Calculated properties

According to r2SCAN meta-GGA, CsRb3Au4 (R-3m, #166) has an effective mass of electrons of 0.26 mₑ.

At the DFT (PBEsol) level, Cd_Al in Zr2InAl (P4/mmm, #123) (site fraction 1/8) shows a substitution energy E_sub of 0.75 eV.